{"formula": "wurtzite cadmium(II) selenide", "sg": "#186", "case": "biaxially strained by -0.5% in the (0001) plane", "measured": "unstrained CdSe (α, P63mc): band gap 1.74 eV (298 K)", "xc": "r2SCAN0", "calculated min. direct gap [eV]": 2.611}
{"formula": "AuBiS2", "sg": "#166", "case": "biaxially strained by +0.75% in the (0001) plane", "xc": "DFT-r2SCAN", "calculated min. direct gap [eV]": 1.733}
{"formula": "Cd6PbTe7", "sg": "#160", "xc": "DFT-HSE06", "calculated min. direct gap [eV]": 1.576}
{"formula": "ScGaAl2N4", "sg": "P3m1", "case": "+0.5% uniaxial strain along [0001]", "xc": "DFT-HSE06", "calculated min. direct gap [eV]": 4.316}
{"formula": "RbKBi2F8", "sg": "#12", "xc": "AM05", "calculated min. direct gap [eV]": 4.683}
{"formula": "alpha-aluminum orthoarsenate", "xc": "DFT-HSE06", "calculated min. direct gap [eV]": 6.368}
{"formula": "zinc-blende cadmium monoxide", "case": "under an applied pressure of 6 GPa", "measured": "CdO (cubic, Fm-3m) at ambient pressure: smallest direct gap 2.27 eV", "xc": "DFT-r2SCAN", "remark": "doubtful: the gap is so narrow that the bands may be crossed or inverted", "calculated min. direct gap [eV]": 0.026}
{"formula": "ordered Mg0.75Cd0.25S", "sg": "#215", "case": "-1.5% uniaxial strain parallel to [001]", "xc": "HLE17", "calculated min. direct gap [eV]": 3.728}
{"formula": "thorium nitride bromide (ThNBr)", "sg": "#129", "case": "biaxially strained by -0.5% in the (001) plane", "xc": "DFT-HSE06", "remark": "doubtful: it relaxed to a cell whose proportions differ from the given one's by over 8%", "calculated min. direct gap [eV]": 4.193, "energy difference ΔE with respect to the unstrained lattice [meV/atom]": 0.641, "average in-plane stress (tensile positive) [GPa]": -0.860}
{"formula": "MgIn2SnAs4", "sg": "I-42m", "case": "at 2 GPa", "xc": "DFT (LDA)", "calculated min. direct gap [eV]": 0.299}
{"formula": "3R-tungsten(IV) selenide", "case": "biaxially strained by +0.5% in the (0001) plane", "measured": "unstrained WSe2 (2H, P63/mmc): smallest direct gap 1.78 eV (single crystal, 117 K, A exciton series limit, n = 2 to 5, thickness above 200 nm, exciton absorption series)", "xc": "GFN1-xTB (tight binding)", "remark": "doubtful: it relaxed to a cell whose proportions differ from the given one's by over 8%", "calculated min. direct gap [eV]": 1.955}
{"formula": "MgZn4SeTe4", "sg": "#44", "xc": "M06-SX", "calculated min. direct gap [eV]": 2.380}
{"formula": "SnSi5", "sg": "#119", "case": "+3.6% uniaxial strain parallel to [110]", "xc": "DFT-HSE06", "calculated min. direct gap [eV]": 0.750}
{"formula": "ordered Si0.5Ge0.5", "sg": "#156", "case": "under an applied pressure of 4.5 GPa", "xc": "DFT-r2SCAN", "calculated min. direct gap [eV]": 1.194}
{"formula": "Ge3TiO8", "sg": "#10", "xc": "DFT-PBEsol", "calculated min. direct gap [eV]": 1.303}
{"formula": "YSeH", "sg": "P63/mmc", "xc": "DFT-HSE06", "calculated min. direct gap [eV]": 2.751}
{"formula": "Ga3B4P7", "sg": "#119", "case": "biaxially strained by -2% in the (100) plane", "xc": "r2SCAN+D4", "calculated min. direct gap [eV]": 0.199}
{"formula": "ordered Hg0.4Zn0.6S", "sg": "#160", "case": "-1% uniaxial strain parallel to [11-20]", "xc": "PBE0", "calculated min. direct gap [eV]": 2.213, "energy difference ΔE with respect to the unstrained lattice [meV/atom]": 0.471, "uniaxial stress (tension positive) [GPa]": -0.682}
{"formula": "RbKAuP", "sg": "#11", "xc": "DD-RSH-CAM", "calculated min. direct gap [eV]": 2.026}
{"formula": "Ba4Zr3PbO12", "sg": "#229", "case": "-1.6% uniaxial strain parallel to [111]", "xc": "DFT-HSE06", "calculated min. direct gap [eV]": 4.120, "energy difference ΔE with respect to the unstrained lattice [meV/atom]": 2.665, "uniaxial stress (tension positive) [GPa]": -3.593}
{"formula": "Mg6TiO8", "sg": "#225", "case": "[001] axis strained by +1.5%, remaining dimensions unchanged", "xc": "r2SCAN+rVV10", "calculated min. direct gap [eV]": 4.119}
{"formula": "Pb4Se2STe", "sg": "Cm", "case": "+2% uniaxial strain along [001]", "xc": "DFT-r2SCAN", "calculated min. direct gap [eV]": 0.889}
{"formula": "GeSi2", "sg": "#141", "case": "under an applied pressure of 1 GPa", "xc": "DFT-HSE06", "calculated min. direct gap [eV]": 1.067}
{"formula": "Ga5AlN6", "sg": "#156", "xc": "r2SCAN+SOC", "calculated min. direct gap [eV]": 2.444}